First-principles data

At the HSE03 level, the (100) surface of Mg5In in Amm2 (4.8 Å film) shows a vacuum work function of 3.71 eV.
According to r²SCAN+rVV10, the (0 0 1) facet of NbNi2 in I4/mmm (7.8 Å film) has a vacuum work function of 5.15 eV.
According to r²SCAN, the (110) surface of Ag4Zn5Al in P4/mmm (7.9 Å film) has a vacuum work function of 4.33 eV.
At the r²SCAN level, the (0 1 0) facet of La2C2O in C2/c (6.4 Å film) shows a vacuum work function of 2.02 eV.
According to r²SCAN, the (10-10) facet of hP6-WB2 (7.6 Å film) has a vacuum work function of 4.31 eV.
At the r²SCAN level, the (1 0 1) facet of Co2PtAl3 in P4/mmm (10.7 Å film) shows a vacuum work function of 3.89 eV.
At the PBEsol level, the (10-10) surface of Mg3Y3RhPd2 in P-62m (19.0 Å film) shows a vacuum work function of 3.15 eV.
According to HSE06, the (100) surface of ScTi2PtN in I4/mcm (5.7 Å film) has a vacuum work function of 2.95 eV.
According to r²SCAN, the (11-20) facet of Hf4BiAsP2 in P-6m2 (7.5 Å film) has a vacuum work function of 4.08 eV.
According to PBEsol, a film with its surfaces parallel to the (010) planes of Sc2PtPdGa4 (about 8 Å thick (on the ordered crystal's own axes)) has a vacuum work function of 4.40 eV.
At the r²SCAN+SOC level, the (0 0 1) facet of Pd3AgZn in C2/m (21.1 Å film) shows a vacuum work function of 4.40 eV.
According to PBEsol, the (0 0 1) facet of Ta2Ru in I4/mmm (14.5 Å film) has a vacuum work function of 4.30 eV.
At the PBEsol+SOC level, the (001) surface of UMn4P2 in P42/mnm (8.9 Å film) (remark: doubtful) shows a vacuum work function of 3.97 eV.
At the r²SCAN level, the (100) surface of Ca4Zn3In in I4/mmm (13.0 Å film) shows a vacuum work function of 3.17 eV.
According to optPBE-vdW, a film with its surfaces parallel to the (100) planes of Ca2CuFeO3S (about 8 Å thick) has a vacuum work function of 4.12 eV.
At the PBEsol level, the (0 0 1) facet of rock-salt YSb in Fm-3m (15.3 Å film) (remark: doubtful) shows a vacuum work function of 4.16 eV.
At the MVS level, the (11-20) surface of MoAlN2 in P3m1 (9.0 Å film) shows a vacuum work function of 3.67 eV.
At the PBEsol level, the (0 0 1) facet of CePtZn in Pnma (4.0 Å film) shows a vacuum work function of 3.22 eV.
At the HSE12s level, the (0 1 0) facet of TaW2Mo4 in Cm (4.7 Å film) shows a vacuum work function of 3.67 eV.
According to HSE12, a (110) film of MoP (about 8 Å thick, with N for the outermost P) has a vacuum work function of 3.91 eV.
According to PBEsol, a film with its surfaces parallel to the (100) planes of SrIr2Si2 (about 8 Å thick (on the ordered crystal's own axes), with Ru for the outermost Ir) has a vacuum work function of 3.72 eV.
According to PBEsol, a film with its surfaces parallel to the (10-10) planes of Y3NiIn5 (about 13 Å thick (on the ordered crystal's own axes), with Ga for the outermost In) has a vacuum work function of 3.57 eV.
According to r²SCAN+SOC, the (1 0 1) facet of LaSc5Zn4 in P4/mmm (13.1 Å film) has a vacuum work function of 3.57 eV.
At the PBEsol level, the (110) surface of TiFe2In in P4/mmm (8.5 Å film) (remark: doubtful) shows a vacuum work function of 4.49 eV.
According to PBEsol, the (10-10) facet of MoPt5 in P-62m (12.4 Å film) has a vacuum work function of 5.41 eV.
According to PBEsol, the (1 1 0) facet of NbPt2 in Immm (4.6 Å film) has a vacuum work function of 4.78 eV.
According to r²SCAN, the (0 0 1) facet of V2Mo13 in P-1 (12.7 Å film) has a vacuum work function of 3.75 eV.
At the r²SCAN level, the F_S defect (next to 2 Hf and 1 Zr) in a sheet of HfZrS2Se2 (1 in 12) (remark: doubtful) shows a vacuum work function of 4.95 eV.
At the r²SCAN+rVV10 level, the (1 0 0) facet of Sc3NiC4 in Immm (3.4 Å film) shows a vacuum work function of 3.20 eV.
According to PBEsol, the (1 1 0) facet of FeB-type TiB (5.4 Å film) has a vacuum work function of 3.88 eV.
At the PBEsol+SOC level, the (0001) facet of Ru3Co in P63/mmc (4.2 Å film) shows a vacuum work function of 5.17 eV.
According to HSE06, a 2D sheet of Cu2Sb2Se5 has a vacuum work function of 5.83 eV.